Simulation summary

crystal, case, method, remark, result
dissociation of adsorbed HCOOH into CHOH* and O* on Ru(10-15) carrying 0.6 p-cymene per nm², "1.69 nm² cell, cymene: p-cymene", rev-vdW-DF2, "this method missed its lab check on clean surfaces' barriers; an adsorbed state may be short-lived; the barrier may be far too high, as the path may not begin at the reactant's lowest pose; the search may have missed a lower arrangement of the layer", activation barrier from the adsorbed reactant 0.88 eV
reaction Rh(hfac)(CO)2* → Rh(hfac)(CO)* + CO* on Rh(211) precovered with 5.6 CH3 per nm², "1.78 nm² cell, hfac: hexafluoroacetylacetonate", rev-vdW-DF2, this method missed its lab check on clean surfaces' barriers, "activation barrier from the adsorbed reactant 0.36 eV; energy of the transition state relative to the gas-phase reactant -1.51 eV; energy of the transition state less that on the clean surface, both relative to the gas 2.26 eV"
reaction IrCp(CO)2* → Ir(cyclo[CCHCHCHCH])(CO)2* + H* on Ir(111), -, RPBE//rev-vdW-DF2, "an adsorbate's ring lies on the surface, and has nearly left its metal", activation barrier from the adsorbed reactant 0.69 eV
the reaction MoI4* → MoI3* + I* on Mo(110) precovered with 14.3 Zn per nm², 1.12 nm² cell, optB88-vdW//rev-vdW-DF2, the same calculation in rev-vdW-DF2 missed its lab check on clean surfaces' barriers, activation barrier from the adsorbed reactant 0.32 eV; energy of the transition state relative to the gas-phase reactant -2.61 eV
*SiF2N(CH3)2 → *SiFN(CH3)2 + *F on the Co/Si-terminated CoSi2(110) facet, -, rev-vdW-DF2, this method missed its lab check, activation barrier from the adsorbed reactant 0.66 eV
the reaction Al(C2H5)3* → Al(C2H5)2* + C2H5* on Al/Ni-terminated NiAl(110) precovered with 3.0 (EtCp) per nm², 1.64 nm² cell, optB88-vdW//rev-vdW-DF2, the same calculation in rev-vdW-DF2 missed its lab check on clean surfaces' barriers; it may split as it lands, activation barrier from the adsorbed reactant 1.48 eV
elementary step Al(CH3)Cl* → AlCl* + CH3* on RuAl(110) with mixed Al/Ru termination, -, rev-vdW-DF2, this method missed its lab check, activation barrier from the adsorbed reactant 0.16 eV
the reaction CH3CCHCCH3* → CH3CCHCCH2* + H* on Al/Cu-terminated θ-CuAl2(101), -, r2SCAN+rVV10//rev-vdW-DF2, the same calculation in rev-vdW-DF2 missed its lab check; the surface itself rearranges, activation barrier from the adsorbed reactant 0.85 eV